DFT results

1. (1 0 0)-oriented tetragonal Hf2Si2W surface (#127), 6.6 Å thick film: r²SCAN+SOC work function 4.11 eV
2. (1 0 1)-oriented tetragonal AlB2Fe2 surface (#127), 8.8 Å thick film: r2SCAN (remark: doubtful) work function 4.38 eV
3. (1 1 0)-oriented tetragonal Ba3O2 surface (#109), 8.2 Å thick film: HSE06 work function 1.89 eV
4. orthorhombic plutonium (Pu) (#70), (0 1 0) facet, 4.1 Å thick film: r2SCAN work function 3.27 eV
5. BaPtGa (P213), (001) surface, 13.6 Å film: HISS work function 2.92 eV
6. (0 1 0)-oriented monoclinic Cu2Ni3Sn2 surface (#8), 5.8 Å thick film: HSE06 work function 4.23 eV
7. SnSi4C2Ge3 (Imm2), (100) surface, 5.2 Å film: PBEsol work function 4.58 eV
8. (10-11)-oriented rhombohedral Ir3Zn2 surface (#166), 9.4 Å thick film: r2SCAN work function 4.92 eV